{"formula": "GaZn2RhSr", "sg": "P4/mmm, No. 123", "xc": "r²SCAN", "g(EF) [per eV per atom]": 0.36}
{"formula": "Mg3Au2Ge", "sg": "P4/mmm", "xc": "r²SCAN", "g(EF) [per eV per atom]": 0.29}
{"formula": "Ga3HfY", "sg": "Cmcm, No. 63", "xc": "r²SCAN", "g(EF) [per eV per atom]": 0.37}
{"formula": "In4PdRhBa2", "sg": "Amm2, No. 38", "xc": "r²SCAN", "g(EF) [per eV per atom]": 0.45}